Simulation summary

Crystal & Symmetry & Case & Method & Remark & Result & measured \\
\hline
HfN$_6$TiZr$_4$ & P3m1 & neutral Zr vacancy (V$_{Zr}$) (site 2 of 4), 36-atom simulation cell & HISS+SOC & - & electronic DOS in a window of about ±0.4 eV centered on the Fermi energy 0.253 states/eV per atom & - \\
bismuth selenoiodide & Pnma & - & HSE06@PBE & - & calculated bandgap 2.24 eV & optical gap 1.28 eV (optical absorption) \\
Pd$_2$Pt$_2$Sc$_2$Zn$_3$ & Cm & - & SCAN+rVV10 & - & spectral reflectance at 589 nm 57.27 %; RI at 589 nm 2.386; absorption index k at 589 nm 3.297; RI at 193 nm 1.510; absorption index k at 193 nm 2.080 & - \\
ordered PdTeSe$_{0.5}$S$_{0.5}$ & - & 2D sheet & optPBE-vdW & - & electronic DOS in a window of about ±0.4 eV centered on the Fermi energy 0.454 states/eV per atom & - \\
C$_2$Ga$_2$Nb$_3$V & P3m1 & - & DFT (PBEsol) & - & heat of formation -0.59 eV per atom & - \\
Ga$_2$HfNb$_2$(100) & P4/mbm & 7.0-Å-thick slab & DFT (PBEsol) & - & workfunction 4.07 eV & - \\
AgAs$_2$In$_3$Se$_2$ & P-4m2 & substitutional Sn on the As site (Sn$_{As}$), 1-in-8 replacement & HSE06 hybrid DFT & - & calculated gap between the highest occupied and lowest unoccupied levels 0.000 eV & - \\
MgCd2S3 & P3m1 & N substituting for S (site 1 of 6), 1 in 18 & DFT (PBEsol) & - & substitutional energy 3.58 eV & - \\
InScSr & - & (100) thin film, ~7 Å thick, indexed on the ordered crystal's axes, outermost In replaced by Sn & HSEsol & - & calculated bandgap 0.00 eV & - \\
copper(III) oxide & Fdd2 & substitutional Cd on the Cu site (Cd$_{Cu}$), 1-in-12 replacement & HSE06 hybrid DFT & - & calculated width of the largest electronic gap close to E$_F$ 1.034 eV; calculated gap between the highest occupied and lowest unoccupied levels 0.000 eV & - \\
AlMoW$_2$ & Ama2 & substitutional Nb on the Mo site (Nb$_{Mo}$), 1-in-8 replacement & r2SCAN+rVV10 & - & electronic DOS in a window of about ±0.4 eV centered on the Fermi energy 0.361 states/eV per atom & - \\
C$_6$CoCs$_2$LiN$_6$ & Fm-3m & neutral N vacancy (V$_{N}$), 32-atom simulation cell & HISS & doubtful & calculated width of the largest electronic gap close to E$_F$ 3.093 eV & - \\